Computed values

With r²SCAN + Boltzmann transport with a constant mean free path, we obtain for tetragonal ZrH2 (structure optimized with r2SCAN) (remark: this method missed its lab check; the bands' parts of the mean Hall coefficient nearly cancel, so unequal scattering could change even its sign) an apparent carrier conc. n_Hall at 295 K (from magnitude of avg. RH) of 1.62 ×10²² cm⁻³ and a Hall mobility μH at 295 K per nanometer of mean free path of 1.99 cm²/(V s).

Calculations on gaseous FeCp(OH) (name: (cyclopentadienyl)(hydroxo)iron) with ωB97M-V without VV10//ωB97X-D3(BJ) (remark: not checked against measurements) yield an isotropic static electronic polarizability of 12.2 Å3.

Calculations on c-[C(CHCH3)CHCH(O)CHCH]* + O* → c-[C(CCH3)CHCH(O)CHCH]* + OH* on Ru(10-11) with harmonic transition-state theory on r²SCAN+rVV10//rev-vdW-DF2 (remark: the same calculation in rev-vdW-DF2 missed its lab check on barriers; a lower path, on which other bonds change too, may exist) yield a 200 °C forward rate constant per site at unit coverages, log10(k/s⁻¹) of -1.5, a 300 °C forward rate constant per site at unit coverages, log10(k/s⁻¹) of 1.1, a 400 °C forward rate constant per site at unit coverages, log10(k/s⁻¹) of 2.9 and a lg(k_rev/s⁻¹) at 300 °C, site-normalised, unit coverages of 3.4.

Calculations on Mn on Si's site in diamond cubic Si (space group Fd-3m) (in its lowest form at each charge) with HSE06 hybrid DFT yield an ε(-1/-2) − E_VBM at ΔV/V = -1.5% (hydrostatic) of 1.005 eV, an ε(-1/-2) − E_VBM at ΔV/V = +1.5% (hydrostatic) of 0.984 eV and a CTL (-1/-2) from the valence band edge at +1% strain, [110] uniaxial loading, most favourable orientation of 0.987 eV.

With a collision-limit estimate on PBE0-D3(BJ), we obtain for the gas-phase reaction [In(vinyl)3]2 → 2 In(vinyl)3 (remark: not checked against measurements) a log10 of an upper bound on the high-pressure rate constant in s⁻¹ at 200 °C of 10.3, a log10 of an upper bound on the high-pressure rate constant in s⁻¹ at 300 °C of 11.8 and a log10 of an upper bound on the high-pressure rate constant in s⁻¹ at 400 °C of 12.8.

With harmonic transition-state theory on optB88-vdW//rev-vdW-DF2, we obtain for the reaction Rh(acac)* + H* → Rh* + Hacac* on Al/Rh-terminated RhAl(110) (Hacac: acetylacetone (enol), acac: acetylacetonate) (remark: the same calculation in rev-vdW-DF2 missed its lab check on barriers; a much lower path may exist; an earlier saddle may be higher) a 200 °C forward rate constant per site at unit coverages, log10(k/s⁻¹) of -3.5, a 300 °C forward rate constant per site at unit coverages, log10(k/s⁻¹) of -0.4, a 400 °C forward rate constant per site at unit coverages, log10(k/s⁻¹) of 1.8 and a lg(k_rev/s⁻¹) at 300 °C, site-normalised, unit coverages of 10.0.

Calculations on an unsaturated bond on a Ga atom bonded to three N atoms, close to the interface of Si3N4 on the polar faces of Al0.25Ga0.75N (0.6 Å into the Al0.25Ga0.75N from interface 1, the metal face, (0001), of Al0.25Ga0.75N against Si3N4, total charge 0, reaction: among the atoms of Ga• + HF, a step that breaks Al-H and N-H and forms H-H) with HSE06 hybrid DFT (remark: one path at one site in one model; a carrier stays in the bands, so the reacting atoms have another charge; not checked against measurements) yield a reaction energy from isolated reactants to isolated products of -0.19 eV.

Calculations on the reaction O-SiH2(NHtBu)* + H2O → O-SiH2(OH)* + tBuNH2 (co-reactant's ligand exchange; following O-H* + SiH2(NHtBu)2 → O-SiH2(NHtBu)* + tBuNH2; the grafted Si is bonded to one O of the surface) on a-SiO2 surface, OH coverage 4.1 nm⁻² (surface cell area 1.45 nm²) with transition-state theory on ωB97M-V//r²SCAN+rVV10 with a CCSD(T) cluster correction (remark: r2SCAN+rVV10 missed its lab check on barriers; a higher saddle may lie on the way; one patch of a glass that a learned potential made) yield a decadic logarithm of the rate per available site in 1/s, from the gas phase over the barrier, at 1 Torr and 100 °C of 4.3, a decadic logarithm of the rate per available site in 1/s, from the gas phase over the barrier, at 1 Torr and 200 °C of 4.0, a decadic logarithm of the rate per available site in 1/s, from the gas phase over the barrier, at 1 Torr and 300 °C of 3.8, a decadic logarithm of the rate per available site in 1/s, from the gas phase over the barrier, at 1 Torr and 400 °C of 3.7, a base-10 logarithm of the rate constant (s⁻¹) at 100 °C, with the adsorbed state as the initial state of 10.1 and a base-10 logarithm of the rate constant (s⁻¹) at 200 °C, with the adsorbed state as the initial state of 10.8.

With r²SCAN-D4//ωB97X-D3(BJ), we obtain for the gas-phase dissociation SiF(OMe) → Si(OMe) + F (remark: not checked against measurements) a bond dissociation energy at 0 K of 6.41 eV.

With r²SCAN + T-matrix, we obtain for substitutional chlorine on the arsenic site in GaAs (neutral, Cl relaxed off-center) (remark: not checked against measurements; rough, as an atom is too loosely held to be harmonic) a frequency of resonant phonon scattering of 1.1 THz.

With RPBE//rev-vdW-DF2, we obtain for AlCl3I/Al3Sc(111) with mixed Al/Sc termination (remark: the same calculation in rev-vdW-DF2 missed its lab check) a ΔE_form (ref. Al(s), HCl(g), HI(g), H2(g)) of -4.73 eV.

Calculations on an O atom (bonded to 1 In, 2 Ga and 1 Zn; 2.35 Å from the defect) at an O vacancy holding two H (charge 0; as two H on metals; the missing O was bonded to 1 Ga and 3 Zn; nearest metals Zn at 1.7 Å, Zn at 1.9 Å, Zn at 1.9 Å, Ga at 2.4 Å and In at 3.5 Å) in amorphous 1:2:1 indium-gallium-zinc oxide with r2SCAN meta-GGA (remark: not checked against measurements; a learned potential made the glass; includes a lasting rearrangement of the glass; with the core hole its sign may differ) yield an O 1s BE shift (initial state only) vs. mean O BE of the defect-free film of 0.38 eV and an initial-state oxygen 1s core-electron binding energy minus that of the same atom without the defect of 0.77 eV.

Calculations on single Na atom on freestanding monolayer 1H-MoSe2 with an O_Se substitutional defect in the upper face (relaxed adsorption geometry, approach from above) with r²SCAN+rVV10 (remark: the spin state depends on the k-mesh) yield a Hirshfeld magnetic moment of Na of 0.00 μB and a net spin magnetization of 1 μB.

With ωB97M-V//r²SCAN+rVV10, we obtain for the etch reaction AlF3(s) + pyridine(g) → AlF3(py)(g) (py = pyridine) of bulk AlF3 (space group R-3c) (remark: only r2SCAN+rVV10 has a lab check's verdict) a ΔE_rxn per atom removed (overall reaction) of 1.33 eV.

Calculations on a vacancy of O next to a vacancy of O in HfZrO4 (space group Pc) (polar orthorhombic phase, Hf and Zr in alternate (001) planes, charge +1, spin 1/2, on the O site with 1 Hf and 2 Zr at a mean 2.11 Å and the O site with 2 Hf and 2 Zr at a mean 2.19 Å, about C1 symmetry, nucleus: O with 2 Zr at 2.06 to 2.13 Å and 1 Hf at 2.15 Å, 2.13 Å from the atom with the most spin) with r²SCAN on HSE06 geometries (remark: in a test radical the isotropic part was over 25% off the all-electron value) yield a ¹⁷O isotropic hyperfine coupling constant of -9.15 MHz and a ¹⁷O anisotropic HFCC A_aniso (A∥ = A_iso + 2A_aniso) of -3.14 MHz.

With RPBE, we obtain for a Si dangling bond (backed by two O and one Si) near the interface of SiO2 on Si(001) (model 2) (0.9 Å into the amorphous SiO2 from interface 1, total charge 0, reaction: Si• + H2 → Si-H + H) (remark: one path at one site in one model; the same calculation in HSE06 missed its lab check) a relative energy of the initial state (zero: separated neutral dangling bond and H2 gas molecule) of 0.09 eV, an ETS − E(DB⁰) − E(H2, gas) of 1.13 eV and a reaction energy from isolated reactants to isolated products of 1.04 eV.